Calculated properties

According to r2SCAN+rVV10, CsEuAsS3 in No. 14 has a convex hull distance ΔE_hull of 12 meV atom⁻¹, a cohesion energy of 3.96 eV/atom and a volumetric mass density of 4.54 g/cm³.
According to DFT-r2SCAN, La2TiPt4Sn3 in No. 115 has a Fermi-level density of states g(E_F) in the presence of SOC of 0.62 per eV per atom.
At the r2SCAN+SOC level, SrRhAtO6 in P312 shows a r2SCAN band gap with spin-orbit coupling of 0.67 eV.
At the DFT-r2SCAN level, K2Sn(NH2)6 in No. 148 shows an atomic volume of 11.0 Å3/atom.